DFT results

orthorhombic Pca2_1 HfO2:Al (6.25% of cation sites) with compensating vacancies on 1.56% and additional uncompensated vacancies on 3.12% of the O sites, fully relaxed (zero stress), one Hf30Al2O61 SQS realization, single ferroelectric domain, Voigt axes 1 ∥ long lattice vector and 3 ∥ P counted from fluorite
functional: DFT-LDA
remark: not checked against measurements
elastic constant C44: 83 GPa
elastic constant C55: 81 GPa
elastic constant C66: 121 GPa

polar orthorhombic (Pca21) ZrO2 with Lu on 6.25% of the cation sites and compensating vacancies on 1.56% of the O sites, (111) film at -2% biaxial strain, one quasi-random Zr30Lu2O63 cell, single domain, axis 1 the long one and 3 along the polarization as counted from fluorite
functional: GGA-PBEsol
remark: not checked against measurements
elastic constant C44: 78 GPa
elastic constant C55: 81 GPa
elastic constant C66: 115 GPa

polar orthorhombic (Pca21) HfO2 with Gd on 6.25% of the cation sites and compensating vacancies on 1.56% of the O sites, (111) film at +3% biaxial strain, one quasi-random Hf30Gd2O63 cell, single domain, axis 1 the long one and 3 along the polarization as counted from fluorite
functional: DFT-LDA
remark: not checked against measurements
elastic constant C44: 77 GPa
elastic constant C55: 46 GPa
elastic constant C66: 86 GPa

polar orthorhombic (Pca21) HfO2 with Si on 6.25% of the cation sites, (001) film at 0% biaxial strain, one quasi-random Hf30Si2O64 cell, single domain, axis 1 the long one and 3 along the polarization as counted from fluorite
functional: r2SCAN+rVV10
remark: not checked against measurements
elastic constant C44: 88 GPa
elastic constant C55: 51 GPa
elastic constant C66: 106 GPa